| crystal | symmetry | functional | result |
|---|---|---|---|
| hexagonal Sc2Ni3Ga | P63/mmc, hexagonal | r2SCAN meta-GGA | n(Sc 3d) per atom summed over filled states 1.9; occupied Sc 3d band centre relative to EF -2.19 eV; n(Ni 3d) per atom summed over filled states 8.8; occupied Ni 3d band centre relative to EF -2.12 eV; n(Ga 4s) per atom summed over filled states 1.3; occupied Ga 4s band centre relative to EF -7.32 eV |
| CaScZn10 | Pmmm | r2SCAN meta-GGA | imaginary part of the interband dielectric function at 3 eV 20; imaginary part of the interband dielectric function at 5 eV 6.2 |